formula, system, theory, remark, quadrupole coupling C_Q of ¹⁷O [MHz], field-gradient asymmetry η
amorphous phase of InGaZnO4 (270 K/ps quench), "O atom (bonded to 1 In, 1 Ga and 2 Zn; 1.99 Å from the defect) at an O vacancy (charge +2; the missing O was bonded to 1 In and 2 Ga; nearest metals Ga at 1.6 Å, Ga at 2.1 Å, In at 2.3 Å, In at 3.3 Å and Zn at 3.6 Å)", DFT (r2SCAN), such values missed their lab check; a learned potential made the glass; includes a lasting rearrangement of the glass, -3.04, 0.48